First-principles data

compound	system	method	remark	E_t − E_v (+1/0), 4H-SiC [eV]	E_t − E_v (0/-1), 4H-SiC [eV]
interstitial H near the interface of SiO2 with the polar 4H-SiC faces, (0001) and (000-1)	4.1 Å into the amorphous SiO2 from interface 2, the C face, (000-1), of 4H-SiC against SiO2, bonded to 1 O at charge +1, bonded to 1 Si at charge -1	r2SCAN meta-GGA	one site in one model; a metastable level in HSE06; the same calculation in HSE06 missed its lab check	2.53	1.71